Computed values

Calculations on the orthorhombic cobalt diselenide(0 1 0) surface [Pnnm] (slab thickness = 14.3 Å) with r2SCAN meta-GGA yield an E_surf of 0.35 J m⁻².
Calculations on the double perovskite Sr2ScSbO6(0 1 0) surface [P2_1/c] (slab thickness = 8.5 Å) with r2SCAN meta-GGA yield an E_surf of 1.49 J m⁻².
Calculations on the tetragonal HfPd2Cu(1 0 0) surface [I4/mmm] (slab thickness = 3.9 Å) with HISS+SOC (remark: doubtful: it includes the strain energy of another functional's geometry) yield an E_surf of 2.01 J m⁻².
With DFT (PBEsol), we obtain for the tetragonal Y4AgZn(1 1 0) surface [P4/mmm] (slab thickness = 12.5 Å) an E_surf of 1.03 J m⁻².
Calculations on the tetragonal AcZn2VN4(1 0 0) surface [I-42m] (slab thickness = 13.4 Å) with DFT (PBEsol) yield an E_surf of 1.34 J m⁻².
With CHGNet 0.3.0 (machine-learned potential), we obtain for the (100) surface of Zn2CdTe3 [Cmc21] (6.6 Å film) an E_surf of 0.06 J m⁻².
Calculations on the orthorhombic MgCu2SiS2Se2(1 1 0) surface [Fmm2] (slab thickness = 8.3 Å) with DFT (PBEsol) yield an E_surf of 0.71 J m⁻².
With r²SCAN+rVV10, we obtain for the (101) surface of K2MnCl4Br2 [I4/mmm] (22.6 Å film) (remark: doubtful: it includes the strain energy of another functional's geometry) an E_surf of 0.17 J m⁻².
Calculations on the tetragonal Y2PtAg(1 1 0) surface [P4/mmm] (slab thickness = 9.9 Å) with WC (remark: doubtful: it includes the strain energy of another functional's geometry) yield an E_surf of 1.23 J m⁻².
With HSE06 hybrid DFT, we obtain for the orthorhombic silver indium diselenide(0 1 0) surface [Pna2_1] (slab thickness = 8.5 Å) an E_surf of 0.28 J m⁻².
Calculations on the (100) surface of CaLa2Ni2 [Cmmm] (8.3 Å film) with r2SCAN meta-GGA (remark: doubtful: the cells may differ in a second way, such as a distortion that only some of them made, so their differences needn't come from the stated change) yield an E_surf of 0.75 J m⁻².
With HSE06 hybrid DFT, we obtain for the monoclinic Ba2SrWO6(0 1 0) surface [C2/m] (slab thickness = 9.0 Å) an E_surf of 0.95 J m⁻².
Calculations on the tetragonal Rh2Pt(1 0 0) surface [I4/mmm] (slab thickness = 4.1 Å) with WC (remark: doubtful: it includes the strain energy of another functional's geometry) yield an E_surf of 2.78 J m⁻².
Calculations on the tetragonal K2LaReN4(1 0 0) surface [I-4] (slab thickness = 15.2 Å) with DFT (PBEsol) yield an E_surf of 0.24 J m⁻².
With DFT-LDA, we obtain for the monoclinic ordered GeS0.5Te0.5(1 1 0) surface [P2_1/m] (slab thickness = 13.1 Å) (remark: doubtful: it includes the strain energy of another functional's geometry) an E_surf of 0.45 J m⁻².
With DFT (PBEsol), we obtain for the (001) surface of Rh2Zn [I4/mmm] (16.4 Å film) an E_surf of 2.94 J m⁻².